Task: estimate the HSE06 hybrid DFT result for ordered MgZn0.5Cd0.5LaIn (P-4m2, tetragonal) (remark: doubtful: it includes the strain energy of another functional's geometry).
Answer: formation energy referenced to the F-43m phases of MgLaZnIn and MgLaCdIn -4.849 meV/atom